Simulation summary

DFT (r2SCAN) gives Ga4Al3As7 (gallium aluminum arsenide) (space group P1, triclinic) a lattice constant a of 5.671 Å, a lattice constant b of 6.946 Å and a lattice constant c of 8.968 Å.

mBEEF predicts that a neutral Pd vacancy defect in intermetallic MgPd2Cu (space group P4/mmm, tetragonal) (32-atom cell, from the pure elements) (remark: doubtful: it includes the strain energy of another functional's geometry) has a defect formation energy of 1.52 eV.

r2SCAN+D3(BJ)-ATM predicts that a neutral Al-on-As antisite in Al4PAs2Sb (space group Amm2, orthorhombic) (32-atom cell, from the pure elements) (remark: doubtful: it includes the strain energy of another functional's geometry) has a defect formation energy of 3.54 eV.

HISS predicts that americium oxybromide (space group P4/nmm, tetragonal) has a largest spin moment on one atom of 5.385 μB.